{"compound": "GeSi₃O₈", "space_group": "Immm", "method": "r2SCAN+rVV10", "remark": "doubtful: it includes the strain energy of another functional's geometry", "E_f [eV per atom]": -2.71}
{"compound": "Ge4Se3Te", "space_group": "Pm", "system": "-1.2% biaxial strain in the (001) plane", "method": "r2SCAN+rVV10", "calculated bandgap energy [eV]": 0.48}